When orthorhombic rubidium zirconium titanium antimonide Rb4ZrTiSb4 (space group I222, No. 23) is calculated with DFT-PBEsol, the energy of formation is -0.43 eV per atom.

When tetragonal hafnium nickel germanide HfNiGe2 (space group P4/nmm, No. 129) is calculated with DFT (r2SCAN), the energy of formation is -0.51 eV per atom.

When tetragonal Ru-Rh compound RuRh3 (space group P4/mmm, No. 123) is calculated with DFT-PBEsol, the energy of formation is 0.01 eV per atom.

We ran optPBE-vdW on hexagonal Mg-Y-Rh-Pd compound Mg3Y3RhPd2 (space group P-62m, No. 189) (remark: doubtful: it includes the strain energy of another functional's geometry) and found that its energy of formation is -0.70 eV per atom.

When monoclinic Fe-Co-Ga compound Fe2Co3Ga (space group C2/m, No. 12) is calculated with DFT-PBEsol, the energy of formation is -0.09 eV per atom.

When spinel Sn3N4 (space group Fd-3m) is calculated with hybrid DFT (HSE06) (remark: doubtful), the energy of formation is 0.23 eV per atom.

When hexagonal manganese zinc nitride Mn4ZnN3 (space group P6_3/mmc, No. 194) is calculated with MACE-MPA-0 (machine-learned potential), the energy of formation is -0.27 eV per atom.

We ran BEEF-vdW on hexagonal Ti-Zn-Al compound Ti2ZnAl3 (space group P6_3/mmc, No. 194) (remark: doubtful: it includes the strain energy of another functional's geometry) and found that its energy of formation is -0.33 eV per atom.

We ran DFT (r2SCAN) on monoclinic Al3 As3 In2 N1 Sb1 (space group Cm, No. 8) and found that its energy of formation is -0.39 eV per atom.

When orthorhombic magnesium telluride MgTe (space group Pmmn, No. 59) is calculated with DFT-PBEsol, the energy of formation is -0.76 eV per atom. Measurements on MgTe (wurtzite (B4), P63mc) find a formation enthalpy of -208 kJ/mol, or -1.08 eV/atom (298 K).

When monoclinic Ba2 Ga2 Ge2 Pb1 Pt2 Sn1 (space group C2, No. 5) is calculated with LAK (remark: doubtful: it includes the strain energy of another functional's geometry), the energy of formation is -0.59 eV per atom.

We ran hybrid DFT (HSE06) on rhombohedral magnesium zinc platinum silicide MgZn3Pt6Si2 (space group R3m, No. 160) (remark: doubtful: it includes the strain energy of another functional's geometry) and found that its energy of formation is -0.69 eV per atom.